Simulation summary

optB88-vdW run on TaTe4 (P4/mcc), uniaxial strain ∥ [001]: +1.6%, transverse dimensions constant finished: lowest optical phonon at the zone centre (negative if imaginary) = 34.38 cm⁻¹
r2SCAN meta-GGA run on CsPdCl3 (C2/m) finished: volume = 33.1 Å³/atom
r2SCAN meta-GGA run on MoRuNi2 (I4/mmm) finished: resistivity times mean free path, ρλ (in the basal plane) = 5.784 10⁻¹⁶ Ω m², resistivity times mean free path, ρλ (along c) = 6.027 10⁻¹⁶ Ω m²
DFT (PBEsol) run on LaPdCu2 (R3m) finished: bulk modulus = 89 GPa
DFT (PBEsol) run on Ta2Ti3CN4 (P3m1) finished: transverse speed of sound in a polycrystal = 3.674 km/s, elastic Debye temperature = 564.5 K
HSE06 hybrid DFT run on Cr2TiNbHf2N6 (C2) finished: net magnetic moment = 0.42 μB/atom
r2SCAN meta-GGA run on Ca4NAsTe (Cmcm) finished: lowest optical phonon at the zone centre (negative if imaginary) = 45.26 cm⁻¹, mean lattice thermal conductivity at 300 K = 1.828 W/(m K), mean lattice thermal conductivity at 300 K with a single isotope of each element = 1.840 W/(m K)
PBEsol+DMFT run on TiGaSi (Cmcm), +1.6% uniaxial strain along [010] finished: calculated band gap = 0.00 eV